DFT results

gas-phase reaction [Ba(OtBu)2]2 → 2 Ba(OtBu)2; a collision-limit estimate on ωB97M-V//PBE0-D3(BJ) (remark: not checked against measurements); log10 of an upper bound on the high-pressure rate constant in s⁻¹ (200 °C): -3.2; log10 of an upper bound on the high-pressure rate constant in s⁻¹ (300 °C): 1.2; log10 of an upper bound on the high-pressure rate constant in s⁻¹ (400 °C): 4.4
amorphous InGaZnO_x (In/Ga/Zn molar ratio 10/1/1), O atom (neighbours In at 2.09 Å (which has 3 O), In at 2.20 Å (5 O), In at 2.27 Å (6 O), In at 2.31 Å (6 O); 3.32 Å from the defect) at an O vacancy (charge +1; the missing O was bonded to 3 In; nearest metals In at 1.7 Å, In at 2.1 Å, In at 2.7 Å, In at 3.0 Å and In at 3.5 Å); r2SCAN meta-GGA (remark: a learned potential made the glass; the structure isn't a minimum in HSE06; this form is never the stable one in HSE06); net s spin on the atom (in its PAW sphere): 0.004 electrons; net p spin on the atom (in its PAW sphere): 0.059 electrons
S–Te pair (neutral atoms, isolated), ΔE = E_pair − ΣE_atom, lowest electronic state identified; scalar-relativistic PBE0 (remark: not checked against measurements); interaction energy (0.25 Å apart): 8730.4 eV; interaction energy (0.3 Å apart): 5831.1 eV; interaction energy (0.35 Å apart): 3983.4 eV; interaction energy (0.45 Å apart): 2028.6 eV; interaction energy (0.5 Å apart): 1516.3 eV; interaction energy (0.6 Å apart): 902.8 eV
polar orthorhombic HfO₂ (space group Pca2_1) with 6.25% of the cations replaced by La and 6.25% by Ta, unstressed, disorder represented by a single Hf₂₈La₂Ta₂O₆₄ quasirandom cell; r2SCAN+rVV10; volume per cation site: 33.75 Å³; mean polar displacement of the anions from their fluorite sites: 0.282 Å
Pca2₁ ZrO₂ with 6.25% Al on cation sites, compensated by vacancies on 1.56% of O sites, epitaxial constraint: polar phase (001), biaxial strain -3%, orientation of lowest energy for this phase, 1 SQS, Zr₃₀Al₂O₆₃; DFT-LDA (remark: not checked against measurements); energy relative to the polar Pca21 film: -55.4 meV per formula unit
In₂O₃ with an amorphous structure, O atom (bonded to 4 In; 2.99 Å from the defect) at interstitial H (charge -1; as H on metal; nearest metals In at 1.9 Å, In at 1.9 Å, In at 2.6 Å, In at 2.6 Å and In at 3.8 Å); HSE06 on r2SCAN geometries (remark: such values missed their lab check; a learned potential made the glass; usually not the lowest form at this charge); quadrupole coupling C_Q of ¹⁷O: -2.06 MHz
monoclinic Al₇BN₈ [Cm, monoclinic], carbon-on-aluminum substitution (CAl), at the 4b lattice site of an ordered alloy, with 4 nitrogen neighbours averaging 1.90 Å from the site, atoms exchanged with the pure elemental phases; rev-vdW-DF2 with HSE06 band edges (remark: not checked against measurements); formation energy with Fermi level in mid gap: 5.30 eV; most stable charge with Fermi level in mid gap: 1 e
cubic Al [Fm-3m, cubic], single vacancy (VAl); RPBE (remark: the same calculation in r2SCAN missed its lab check on diffusion in compounds, but not in pure metals); formation energy: 0.65 eV